Relaxed structures from a DFT study of the reaction Ga-N-H* + AlCl3 → Ga-N-AlCl2* + HCl (next cycle's ligand exchange; following N-H* + GaMe3 → N-GaMe2* + CH4 and then N-GaMe2* + NH3 → N-GaMe(NH2)* + CH4 and then N-GaMe(NH2)* + NH3 → N-Ga(NH2)2* + CH4; the grafted Ga is bonded to one N and one NH2 of the surface) on β-Si3N4(0001) with 6.0 NH2 and 6.0 NH per nm²

They can include metastable forms, forms that only their symmetry keeps from distorting, and reference structures, such as a clean host or a free molecule. Many lattices were held, and may come from another functional. Learned potentials proposed many of the starting structures, and made any amorphous part.

A slab (1 Al, 3 Cl, 1 Ga, 48 H, 71 N and 45 Si atoms), relaxed in r2SCAN+rVV10 with the first 60 atoms held:
169
Lattice="13.1581 0 0 -6.5791 11.3953 0 0 0 25" pbc="T T F"
H 10.907 0.976 6
H 6.859 1.361 6
H 1.971 1.461 6
H 4.328 4.775 6
H 0.28 5.159 6
H 8.55 5.26 6
H -2.251 8.573 6
H 6.859 8.958 6
H 1.971 9.058 6
H 4.546 1.866 6.36
H -0.657 2.727 6.36
H 9.268 3.005 6.359
H -2.033 5.664 6.36
H 5.922 6.525 6.36
H 2.69 6.803 6.359
H 4.546 9.463 6.36
H -0.657 10.323 6.36
H -3.89 10.602 6.359
N 8.772 0 7.197
Si 10.487 0.212 7.197
Si 7.731 1.378 7.197
Si 1.52 2.207 7.197
N -0.203 2.392 7.197
N 4.609 2.426 7.197
N 8.752 2.779 7.197
N 2.193 3.798 7.197
Si 3.908 4.011 7.197
Si 1.152 5.177 7.197
Si 8.099 6.006 7.197
N -1.97 6.225 7.197
N 6.376 6.19 7.197
N 2.173 6.577 7.197
N -4.386 7.597 7.197
Si -2.672 7.809 7.197
Si 7.731 8.975 7.197
Si 1.52 9.804 7.197
N -0.203 9.989 7.197
N 4.609 10.023 7.197
N -4.406 10.375 7.197
N 4.386 0 8.649
N 10.985 1.02 8.649
N 1.97 1.372 8.649
N 6.782 1.406 8.649
Si 5.059 1.591 8.649
Si -1.152 2.42 8.649
Si 9.251 3.586 8.649
N -2.193 3.798 8.649
N 4.406 4.818 8.649
N 0.203 5.205 8.649
N 8.549 5.171 8.649
Si -1.52 5.39 8.649
Si 5.427 6.218 8.649
Si 2.672 7.384 8.649
N 4.386 7.597 8.649
N -2.173 8.617 8.649
N 1.97 8.969 8.649
N 6.782 9.003 8.649
Si 5.059 9.188 8.649
Si -1.152 10.017 8.649
Si -3.908 11.183 8.649
Si 10.493 0.203 10.095
Si 7.743 1.392 10.099
Si 1.508 2.206 10.101
N -0.217 2.399 10.091
N 4.618 2.409 10.094
N 8.756 2.797 10.097
N 2.193 3.797 10.133
Si 3.919 4.004 10.108
Si 1.155 5.184 10.101
Si 8.076 6.007 10.11
N -1.961 6.215 10.092
N 6.353 6.191 10.101
N 2.178 6.585 10.089
N -4.388 7.601 10.132
Si -2.669 7.797 10.104
Si 7.734 8.984 10.101
Si 1.509 9.802 10.095
N -0.215 9.971 10.1
N 4.611 10.013 10.092
N -4.395 10.382 10.089
N 2.193 11.392 10.131
N 10.977 1.027 11.534
N 1.953 1.357 11.549
Si 5.082 1.557 11.536
Si -1.171 2.424 11.544
Si 2.689 7.386 11.536
N 1.97 8.964 11.547
Si -3.896 11.184 11.545
N 6.802 1.402 11.552
Si 9.234 3.631 11.551
N -2.199 3.808 11.649
N 4.406 4.798 11.572
N 0.208 5.233 11.556
N 8.543 5.202 11.565
Si -1.517 5.397 11.56
Si 5.454 6.203 11.617
N 4.389 7.599 11.643
N -2.166 8.582 11.571
N 6.785 9.03 11.557
Si 5.06 9.197 11.561
Si -1.144 9.972 11.571
N -2.173 11.364 11.641
N -0.159 2.44 12.926
N 4.549 2.394 12.912
N 8.722 2.749 12.925
N 2.205 6.502 12.935
N 4.554 10.071 12.929
N -4.378 10.309 12.927
Si 10.493 0.246 13.002
Si 7.718 1.377 13.02
Si 1.535 2.195 13.006
Si 3.897 3.962 12.996
Si 1.145 5.146 13.008
Si 8.011 6.011 13.041
N -2.041 6.243 12.952
N 6.367 6.237 13.009
Si -2.714 7.811 13.032
Si 7.722 8.964 13.001
Si 1.591 9.83 12.985
N -0.115 9.983 12.963
N 8.783 0.024 13.194
N 2.187 3.783 13.153
N 8.736 7.597 13.209
H 3.015 6.331 13.528
H 4.128 1.765 13.597
H -0.444 3.187 13.566
H -2.502 5.601 13.601
H -3.598 10.212 13.581
H -0.452 10.685 13.626
H 9.374 2.896 13.686
H 5.555 6.897 14.193
H 2.004 7.933 14.266
N 11.026 1.031 14.447
N 6.721 1.293 14.425
N 2.101 1.372 14.413
H 11.885 1.563 14.356
N 0.141 5.083 14.408
N 8.653 5.179 14.441
N -2.269 8.736 14.424
N 2.244 8.925 14.386
H 1.931 0.381 14.499
H 6.015 2.007 14.55
N 4.351 4.697 14.493
H -0.563 5.804 14.505
Ga 4.47 9.128 14.537
N 6.742 9.273 14.475
H 5.35 4.861 14.576
H -1.288 8.931 14.562
H 6.816 10.278 14.632
H 8.2 4.301 14.662
H 10.353 1.52 15.019
N 4.906 7.317 14.996
H 4.175 6.619 15.134
H 7.188 1.07 15.293
H 1.983 1.858 15.292
H 4 4.177 15.291
H 0.63 4.922 15.28
H 8.649 5.769 15.266
H -2.712 8.446 15.287
H 7.165 8.829 15.29
H 1.827 9.225 15.265
H 5.449 7.337 15.861
H 4.958 10.918 16.141
N 4.334 10.116 16.247
H 3.419 10.566 16.232
Cl 2.959 7.709 17.769
Cl 6.464 8.294 17.84
Al 4.504 9.184 17.897
Cl 4.257 10.58 19.457

A slab (1 Al, 3 Cl, 1 Ga, 48 H, 71 N and 45 Si atoms), relaxed in r2SCAN+rVV10 with the first 60 atoms held:
169
Lattice="13.1581 0 0 -6.5791 11.3953 0 0 0 25" pbc="T T F"
H 10.907 0.976 6
H 6.859 1.361 6
H 1.971 1.461 6
H 4.328 4.775 6
H 0.28 5.159 6
H 8.55 5.26 6
H -2.251 8.573 6
H 6.859 8.958 6
H 1.971 9.058 6
H 4.546 1.866 6.36
H -0.657 2.727 6.36
H 9.268 3.005 6.359
H -2.033 5.664 6.36
H 5.922 6.525 6.36
H 2.69 6.803 6.359
H 4.546 9.463 6.36
H -0.657 10.323 6.36
H -3.89 10.602 6.359
N 8.772 0 7.197
Si 10.487 0.212 7.197
Si 7.731 1.378 7.197
Si 1.52 2.207 7.197
N -0.203 2.392 7.197
N 4.609 2.426 7.197
N 8.752 2.779 7.197
N 2.193 3.798 7.197
Si 3.908 4.011 7.197
Si 1.152 5.177 7.197
Si 8.099 6.006 7.197
N -1.97 6.225 7.197
N 6.376 6.19 7.197
N 2.173 6.577 7.197
N -4.386 7.597 7.197
Si -2.672 7.809 7.197
Si 7.731 8.975 7.197
Si 1.52 9.804 7.197
N -0.203 9.989 7.197
N 4.609 10.023 7.197
N -4.406 10.375 7.197
N 4.386 0 8.649
N 10.985 1.02 8.649
N 1.97 1.372 8.649
N 6.782 1.406 8.649
Si 5.059 1.591 8.649
Si -1.152 2.42 8.649
Si 9.251 3.586 8.649
N -2.193 3.798 8.649
N 4.406 4.818 8.649
N 0.203 5.205 8.649
N 8.549 5.171 8.649
Si -1.52 5.39 8.649
Si 5.427 6.218 8.649
Si 2.672 7.384 8.649
N 4.386 7.597 8.649
N -2.173 8.617 8.649
N 1.97 8.969 8.649
N 6.782 9.003 8.649
Si 5.059 9.188 8.649
Si -1.152 10.017 8.649
Si -3.908 11.183 8.649
Si 10.495 0.201 10.097
Si 7.744 1.39 10.098
Si 1.504 2.207 10.1
N -0.219 2.4 10.091
N 4.616 2.409 10.09
N 8.755 2.799 10.096
N 2.19 3.798 10.13
Si 3.913 3.997 10.105
Si 1.156 5.188 10.102
Si 8.083 6.011 10.104
N -1.964 6.214 10.094
N 6.358 6.191 10.099
N 2.181 6.588 10.092
N -4.389 7.602 10.134
Si -2.667 7.799 10.104
Si 7.731 8.988 10.106
Si 1.511 9.803 10.097
N -0.214 9.972 10.098
N 4.616 10.011 10.098
N -4.398 10.384 10.09
N 2.195 11.393 10.129
N 10.979 1.023 11.536
N 1.951 1.361 11.547
N 6.802 1.408 11.549
Si 5.084 1.56 11.533
Si -1.171 2.42 11.546
Si 2.684 7.393 11.545
Si -3.893 11.193 11.541
Si 9.236 3.622 11.552
N 4.407 4.791 11.567
N 0.212 5.238 11.559
N 8.528 5.196 11.564
Si -1.512 5.397 11.561
Si 5.418 6.2 11.567
N 4.392 7.6 11.642
N -2.166 8.586 11.569
N 1.969 8.969 11.552
N 6.789 9.027 11.57
Si 5.061 9.207 11.581
Si -1.144 9.979 11.567
N -2.173 11.369 11.632
N -2.201 3.81 11.651
N -0.156 2.445 12.923
N 4.552 2.399 12.903
N 8.722 2.753 12.93
N -2.043 6.249 12.946
N 2.214 6.507 12.94
N -4.367 10.324 12.927
Si 10.493 0.241 13.009
Si 7.716 1.377 13.019
Si 1.537 2.198 13.006
Si 3.9 3.963 13.011
Si 1.156 5.155 13.012
Si 8.076 6.011 13.038
N 6.393 6.205 12.957
Si -2.706 7.821 13.033
Si 7.732 8.991 13.015
Si 1.584 9.831 12.997
N -0.122 9.993 12.957
N 4.555 10.066 12.956
N 2.188 3.784 13.148
N 8.782 0.027 13.19
N 8.738 7.606 13.205
H 3.022 6.363 13.549
H 4.159 1.773 13.605
H 9.447 2.795 13.64
H -0.439 3.194 13.561
H -2.464 5.609 13.621
H -3.591 10.24 13.588
H -0.462 10.692 13.622
H 5.895 6.638 13.769
H 1.973 7.957 14.327
N 10.985 1.109 14.412
N 6.717 1.295 14.422
N 2.104 1.381 14.414
H 11.838 1.648 14.378
N 0.15 5.095 14.413
N 8.647 5.188 14.449
N -2.268 8.738 14.427
N 2.208 8.95 14.404
H 1.917 0.396 14.524
N 4.314 4.696 14.492
H -0.537 5.831 14.517
N 6.774 9.263 14.492
H 6.036 2.029 14.566
H 8.26 4.271 14.626
H -1.289 8.94 14.572
Ga 4.496 9.108 14.585
H 5.251 4.993 14.712
H 6.869 10.252 14.716
H 10.31 1.47 15.069
N 4.839 7.356 15.102
H 7.185 1.049 15.284
H 2.021 1.884 15.287
H 3.815 4.372 15.308
H 0.642 4.933 15.283
H 8.615 5.753 15.291
H 4.024 6.8 15.33
H -2.721 8.461 15.289
H 7.138 8.75 15.294
H 1.814 9.283 15.282
H 5.387 7.39 15.96
H 4.943 11.047 16.084
N 4.347 10.232 16.23
H 3.415 10.645 16.209
Cl 6.508 8.471 17.884
Al 4.558 9.385 17.92
Cl 2.931 7.996 17.975
Cl 4.433 10.886 19.405

A slab (1 Al, 3 Cl, 1 Ga, 48 H, 71 N and 45 Si atoms), relaxed in r2SCAN+rVV10 with the first 60 atoms held:
169
Lattice="13.1581 0 0 -6.5791 11.3953 0 0 0 25" pbc="T T F"
H 10.907 0.976 6
H 6.859 1.361 6
H 1.971 1.461 6
H 4.328 4.775 6
H 0.28 5.159 6
H 8.55 5.26 6
H -2.251 8.573 6
H 6.859 8.958 6
H 1.971 9.058 6
H 4.546 1.866 6.36
H -0.657 2.727 6.36
H 9.268 3.005 6.359
H -2.033 5.664 6.36
H 5.922 6.525 6.36
H 2.69 6.803 6.359
H 4.546 9.463 6.36
H -0.657 10.323 6.36
H -3.89 10.602 6.359
N 8.772 0 7.197
Si 10.487 0.212 7.197
Si 7.731 1.378 7.197
Si 1.52 2.207 7.197
N -0.203 2.392 7.197
N 4.609 2.426 7.197
N 8.752 2.779 7.197
N 2.193 3.798 7.197
Si 3.908 4.011 7.197
Si 1.152 5.177 7.197
Si 8.099 6.006 7.197
N -1.97 6.225 7.197
N 6.376 6.19 7.197
N 2.173 6.577 7.197
N -4.386 7.597 7.197
Si -2.672 7.809 7.197
Si 7.731 8.975 7.197
Si 1.52 9.804 7.197
N -0.203 9.989 7.197
N 4.609 10.023 7.197
N -4.406 10.375 7.197
N 4.386 0 8.649
N 10.985 1.02 8.649
N 1.97 1.372 8.649
N 6.782 1.406 8.649
Si 5.059 1.591 8.649
Si -1.152 2.42 8.649
Si 9.251 3.586 8.649
N -2.193 3.798 8.649
N 4.406 4.818 8.649
N 0.203 5.205 8.649
N 8.549 5.171 8.649
Si -1.52 5.39 8.649
Si 5.427 6.218 8.649
Si 2.672 7.384 8.649
N 4.386 7.597 8.649
N -2.173 8.617 8.649
N 1.97 8.969 8.649
N 6.782 9.003 8.649
Si 5.059 9.188 8.649
Si -1.152 10.017 8.649
Si -3.908 11.183 8.649
N 8.771 -0.001 10.126
Si 10.492 0.203 10.096
Si 7.741 1.393 10.1
Si 1.505 2.206 10.102
N -0.217 2.398 10.092
N 4.615 2.408 10.091
N 8.756 2.799 10.096
N 2.19 3.798 10.128
Si 3.91 3.995 10.1
Si 1.154 5.187 10.104
Si 8.088 6.009 10.104
N -1.964 6.214 10.094
N 6.361 6.192 10.095
N 2.183 6.587 10.092
N -4.387 7.601 10.133
Si -2.665 7.799 10.106
Si 7.734 8.988 10.104
Si 1.508 9.805 10.095
N -0.217 9.975 10.099
N 4.613 10.01 10.097
N -4.398 10.387 10.094
N 10.977 1.026 11.533
N 6.798 1.413 11.55
Si 5.081 1.566 11.54
Si 5.413 6.201 11.549
Si 2.676 7.393 11.547
N 1.97 8.971 11.547
N 1.956 1.369 11.551
Si -1.165 2.42 11.551
Si 9.241 3.613 11.559
N -2.196 3.808 11.648
N 4.406 4.795 11.556
N 0.212 5.234 11.56
N 8.529 5.188 11.563
Si -1.511 5.395 11.563
N -2.17 8.591 11.569
N 6.787 9.02 11.562
Si 5.063 9.208 11.576
Si -1.149 9.983 11.571
Si -3.901 11.196 11.551
N -2.178 11.374 11.644
N 4.391 7.599 11.66
N -0.154 2.422 12.928
N 4.557 2.416 12.912
N 8.736 2.749 12.941
N 6.413 6.199 12.93
N -2.038 6.254 12.944
N 2.199 6.514 12.939
N 4.555 10.07 12.948
N -4.392 10.33 12.938
Si 10.491 0.248 13
Si 7.717 1.382 13.019
Si 1.538 2.204 13.015
Si 3.897 3.979 13.002
Si 1.142 5.158 13.024
Si 8.108 6.006 13.038
Si -2.7 7.825 13.038
Si 7.726 8.981 13.011
Si 1.578 9.837 12.987
N -0.125 9.987 12.958
N 8.78 0.027 13.17
N 2.191 3.796 13.157
N 8.742 7.607 13.193
H 4.142 1.788 13.603
H 9.502 2.69 13.616
H -0.482 3.109 13.611
H -2.433 5.617 13.638
H 2.996 6.39 13.562
H -3.621 10.252 13.606
H -0.463 10.68 13.631
H 5.953 6.675 13.698
N 10.904 1.198 14.377
N 6.715 1.281 14.419
N 2.122 1.4 14.422
N 0.149 5.096 14.427
H 1.958 7.982 14.379
N -2.278 8.74 14.434
N 2.216 8.972 14.404
H 11.869 1.45 14.537
N 4.362 4.767 14.461
N 8.648 5.198 14.454
H -0.523 5.842 14.549
N 6.727 9.175 14.468
H 1.91 0.428 14.581
H 6.023 2.004 14.558
H 8.369 4.238 14.598
H -1.301 8.93 14.603
Ga 4.413 9.118 14.565
H 5.354 4.825 14.656
H 6.751 10.168 14.694
H 10.422 0.977 15.235
H 7.197 1.068 15.283
H 2.118 1.938 15.279
H 3.869 4.425 15.278
H 0.655 4.941 15.292
H 8.604 5.734 15.313
H 3.948 6.705 15.315
H -2.749 8.466 15.287
H 7.098 8.685 15.29
H 1.844 9.331 15.283
H 5.533 7.035 15.437
N 4.611 7.451 15.488
N 4.382 9.973 16.339
H 3.547 10.481 16.621
H 5.156 10.58 16.593
Cl 2.427 7.396 17.397
Al 4.484 8.286 17.368
Cl 6.687 7.729 17.489
Cl 4.402 9.153 19.358

A slab (1 Al, 3 Cl, 1 Ga, 48 H, 71 N and 45 Si atoms), relaxed in r2SCAN+rVV10 with the first 60 atoms held:
169
Lattice="13.1581 0 0 -6.5791 11.3953 0 0 0 25" pbc="T T F"
H 10.907 0.976 6
H 6.859 1.361 6
H 1.971 1.461 6
H 4.328 4.775 6
H 0.28 5.159 6
H 8.55 5.26 6
H -2.251 8.573 6
H 6.859 8.958 6
H 1.971 9.058 6
H 4.546 1.866 6.36
H -0.657 2.727 6.36
H 9.268 3.005 6.359
H -2.033 5.664 6.36
H 5.922 6.525 6.36
H 2.69 6.803 6.359
H 4.546 9.463 6.36
H -0.657 10.323 6.36
H -3.89 10.602 6.359
N 8.772 0 7.197
Si 10.487 0.212 7.197
Si 7.731 1.378 7.197
Si 1.52 2.207 7.197
N -0.203 2.392 7.197
N 4.609 2.426 7.197
N 8.752 2.779 7.197
N 2.193 3.798 7.197
Si 3.908 4.011 7.197
Si 1.152 5.177 7.197
Si 8.099 6.006 7.197
N -1.97 6.225 7.197
N 6.376 6.19 7.197
N 2.173 6.577 7.197
N -4.386 7.597 7.197
Si -2.672 7.809 7.197
Si 7.731 8.975 7.197
Si 1.52 9.804 7.197
N -0.203 9.989 7.197
N 4.609 10.023 7.197
N -4.406 10.375 7.197
N 4.386 0 8.649
N 10.985 1.02 8.649
N 1.97 1.372 8.649
N 6.782 1.406 8.649
Si 5.059 1.591 8.649
Si -1.152 2.42 8.649
Si 9.251 3.586 8.649
N -2.193 3.798 8.649
N 4.406 4.818 8.649
N 0.203 5.205 8.649
N 8.549 5.171 8.649
Si -1.52 5.39 8.649
Si 5.427 6.218 8.649
Si 2.672 7.384 8.649
N 4.386 7.597 8.649
N -2.173 8.617 8.649
N 1.97 8.969 8.649
N 6.782 9.003 8.649
Si 5.059 9.188 8.649
Si -1.152 10.017 8.649
Si -3.908 11.183 8.649
N 8.771 -0.001 10.126
Si 10.492 0.203 10.096
Si 7.741 1.393 10.1
Si 1.505 2.206 10.102
N -0.217 2.399 10.091
N 4.614 2.408 10.092
N 8.755 2.799 10.096
N 2.19 3.798 10.129
Si 3.911 3.994 10.1
Si 1.155 5.187 10.105
Si 8.088 6.01 10.104
N -1.963 6.214 10.094
N 6.36 6.192 10.095
N 2.183 6.588 10.093
N -4.387 7.601 10.132
Si -2.665 7.799 10.106
Si 7.734 8.988 10.103
Si 1.508 9.805 10.096
N -0.216 9.975 10.099
N 4.612 10.011 10.096
N -4.399 10.387 10.094
N 10.978 1.027 11.532
Si 5.08 1.565 11.542
Si -1.166 2.422 11.549
Si 5.413 6.201 11.549
Si 2.677 7.394 11.547
N 1.97 8.972 11.548
N 1.955 1.369 11.553
N 6.797 1.414 11.55
Si 9.241 3.613 11.558
N -2.197 3.809 11.645
N 4.407 4.794 11.557
N 0.213 5.235 11.561
N 8.528 5.188 11.563
Si -1.51 5.396 11.562
N -2.169 8.59 11.568
N 6.787 9.019 11.56
Si 5.063 9.208 11.575
Si -1.148 9.982 11.571
Si -3.901 11.195 11.551
N -2.179 11.373 11.645
N 4.391 7.6 11.66
N -0.155 2.431 12.924
N 4.554 2.414 12.914
N 8.735 2.75 12.941
N 6.413 6.201 12.931
N -2.037 6.253 12.944
N 2.202 6.514 12.94
N 4.557 10.071 12.947
N -4.392 10.326 12.938
Si 10.492 0.249 12.999
Si 7.717 1.383 13.02
Si 1.536 2.205 13.016
Si 3.897 3.979 13.003
Si 1.143 5.159 13.025
Si 8.108 6.005 13.038
Si -2.699 7.824 13.037
Si 7.726 8.977 13.007
Si 1.58 9.838 12.989
N -0.124 9.988 12.958
N 8.781 0.029 13.17
N 2.191 3.796 13.161
N 8.744 7.605 13.19
H 4.143 1.789 13.607
H 9.501 2.693 13.615
H -0.484 3.117 13.607
H -2.431 5.617 13.639
H 3.002 6.385 13.559
H -3.617 10.241 13.602
H -0.462 10.681 13.631
H 5.957 6.682 13.697
N 10.907 1.204 14.372
N 6.716 1.281 14.42
N 2.105 1.39 14.423
N 0.15 5.101 14.429
H 1.967 7.982 14.367
N -2.279 8.74 14.433
N 2.22 8.973 14.404
H 1.907 0.408 14.542
H 11.873 1.454 14.53
N 4.366 4.773 14.457
N 8.648 5.199 14.455
N 6.724 9.16 14.464
H 6.026 2.005 14.563
H 8.368 4.239 14.602
H 5.36 4.837 14.642
H -0.521 5.847 14.551
H -1.303 8.935 14.603
Ga 4.419 9.121 14.567
H 6.752 10.152 14.699
H 10.426 0.988 15.232
H 7.197 1.061 15.282
H 2.044 1.898 15.295
H 3.885 4.42 15.278
H 0.654 4.941 15.294
H 8.604 5.737 15.313
H -2.751 8.468 15.286
H 7.093 8.664 15.283
H 1.85 9.319 15.288
H 3.894 6.741 15.365
H 5.494 7.008 15.452
N 4.59 7.461 15.515
N 4.415 10.005 16.327
H 3.582 10.513 16.612
H 5.191 10.622 16.553
Cl 2.423 7.527 17.444
Al 4.514 8.336 17.379
Cl 6.712 7.74 17.467
Cl 4.489 9.217 19.363

A slab (1 Al, 3 Cl, 1 Ga, 48 H, 71 N and 45 Si atoms), relaxed in r2SCAN+rVV10 with the first 60 atoms held:
169
Lattice="13.1581 0 0 -6.5791 11.3953 0 0 0 25" pbc="T T F"
H 10.907 0.976 6
H 6.859 1.361 6
H 1.971 1.461 6
H 4.328 4.775 6
H 0.28 5.159 6
H 8.55 5.26 6
H -2.251 8.573 6
H 6.859 8.958 6
H 1.971 9.058 6
H 4.546 1.866 6.36
H -0.657 2.727 6.36
H 9.268 3.005 6.359
H -2.033 5.664 6.36
H 5.922 6.525 6.36
H 2.69 6.803 6.359
H 4.546 9.463 6.36
H -0.657 10.323 6.36
H -3.89 10.602 6.359
N 8.772 0 7.197
Si 10.487 0.212 7.197
Si 7.731 1.378 7.197
Si 1.52 2.207 7.197
N -0.203 2.392 7.197
N 4.609 2.426 7.197
N 8.752 2.779 7.197
N 2.193 3.798 7.197
Si 3.908 4.011 7.197
Si 1.152 5.177 7.197
Si 8.099 6.006 7.197
N -1.97 6.225 7.197
N 6.376 6.19 7.197
N 2.173 6.577 7.197
N -4.386 7.597 7.197
Si -2.672 7.809 7.197
Si 7.731 8.975 7.197
Si 1.52 9.804 7.197
N -0.203 9.989 7.197
N 4.609 10.023 7.197
N -4.406 10.375 7.197
N 4.386 0 8.649
N 10.985 1.02 8.649
N 1.97 1.372 8.649
N 6.782 1.406 8.649
Si 5.059 1.591 8.649
Si -1.152 2.42 8.649
Si 9.251 3.586 8.649
N -2.193 3.798 8.649
N 4.406 4.818 8.649
N 0.203 5.205 8.649
N 8.549 5.171 8.649
Si -1.52 5.39 8.649
Si 5.427 6.218 8.649
Si 2.672 7.384 8.649
N 4.386 7.597 8.649
N -2.173 8.617 8.649
N 1.97 8.969 8.649
N 6.782 9.003 8.649
Si 5.059 9.188 8.649
Si -1.152 10.017 8.649
Si -3.908 11.183 8.649
N 8.771 -0.001 10.123
Si 10.492 0.204 10.098
Si 7.739 1.389 10.099
Si 1.505 2.204 10.104
N -0.218 2.395 10.094
N 4.616 2.409 10.096
N 8.757 2.793 10.092
N 2.192 3.796 10.132
Si 3.912 3.996 10.101
Si 1.156 5.186 10.103
Si 8.089 6.013 10.1
N -1.961 6.214 10.094
N 6.36 6.194 10.099
N 2.186 6.585 10.092
N -4.385 7.603 10.12
Si -2.664 7.8 10.106
Si 7.736 8.987 10.098
Si 1.508 9.806 10.093
N -0.217 9.98 10.099
N 4.61 10.01 10.096
N -4.4 10.389 10.096
N 10.979 1.019 11.541
N 6.796 1.405 11.549
Si 5.08 1.568 11.549
Si 9.242 3.614 11.544
N 8.537 5.188 11.546
Si 2.677 7.394 11.546
N 1.975 8.971 11.538
N 6.783 9.009 11.547
N 1.957 1.368 11.557
Si -1.167 2.415 11.553
N -2.196 3.805 11.65
N 4.407 4.802 11.558
N 0.213 5.229 11.558
Si -1.511 5.395 11.563
Si 5.421 6.205 11.561
N -2.169 8.593 11.566
Si 5.062 9.208 11.573
Si -1.147 9.984 11.573
Si -3.905 11.19 11.56
N 4.392 7.598 11.672
N -2.182 11.375 11.658
N -0.153 2.434 12.933
N 4.57 2.431 12.926
N 8.717 2.745 12.916
N 6.424 6.189 12.945
N -2.025 6.254 12.947
N 2.191 6.515 12.936
N -4.41 10.321 12.948
Si 10.488 0.235 13.013
Si 7.715 1.37 13.017
Si 1.541 2.206 13.018
Si 3.9 3.993 13.002
Si 1.141 5.158 13.019
Si 8.127 5.991 13.034
Si -2.696 7.823 13.035
Si 7.72 8.955 12.99
Si 1.587 9.828 12.983
N -0.12 9.974 12.956
N 4.57 10.066 12.954
N 8.75 7.597 13.148
N 8.779 0.024 13.159
N 2.195 3.798 13.166
H 4.16 1.803 13.619
H -0.465 3.151 13.593
H -2.437 5.622 13.638
H 2.983 6.399 13.568
H -3.631 10.219 13.605
H -0.467 10.644 13.644
H 9.376 2.883 13.673
H 6.002 6.619 13.76
N 6.739 1.275 14.431
N 2.122 1.397 14.424
N 0.146 5.087 14.423
N 8.698 5.168 14.428
H 1.961 7.999 14.37
N -2.314 8.728 14.447
N 2.239 8.982 14.386
N 10.97 1.023 14.467
H 11.877 1.471 14.471
N 4.358 4.812 14.466
N 6.711 9.111 14.46
H 1.925 0.416 14.553
H 6.063 2 14.62
H 8.265 4.271 14.602
H 5.356 4.874 14.642
H -0.528 5.827 14.563
Ga 4.583 9.126 14.593
H -1.345 8.905 14.672
H 6.856 10.076 14.76
H 10.299 1.562 14.994
H 7.11 8.499 15.223
H 1.849 9.36 15.25
H 7.194 0.955 15.276
H 2.07 1.913 15.291
H 3.917 4.368 15.267
H 0.634 4.877 15.285
H 8.561 5.76 15.257
H -2.836 8.44 15.269
H 4.056 6.64 15.351
N 4.48 7.49 15.727
H 5.455 7.214 15.983
H 3.832 10.885 16.3
N 4.393 10.042 16.369
Cl 7.531 7.176 16.654
H 5.297 10.359 16.715
Al 3.823 8.442 17.25
Cl 1.694 8.386 17.45
Cl 4.79 8.084 19.069
